formula & symmetry & case & functional & mean O 1s core-level binding energy from core-hole calculations [eV] & ΔE$_B$ of O 1s (max − min over sites) [eV] \\
\hline
AlO(OH)·H2O & P21 & element: O & r²SCAN, with a core hole & 530.01 & 2.00 \\
Sr$_{19}$V$_{12}$O$_{49}$ & P3, no. 143 & element: O & r²SCAN, with a core hole & 529.46 & 3.37 \\
K$_3$CuMo$_2$O$_8$ & P2$_1$/c, no. 14 & element: O & r²SCAN, with a core hole & 530.44 & 0.65 \\
CuReO$_4$ (copper(I) perrhenate) & P3$_1$21, no. 152 & element: O & r²SCAN, with a core hole & 530.56 & 0.17 \\
ScO(OH)·H2O & P21 & element: O & r²SCAN, with a core hole & 529.14 & 2.73 \\
LuO(OH)·H$_2$O & P2$_1$, no. 4 & element: O & r²SCAN, with a core hole & 529.71 & 2.73 \\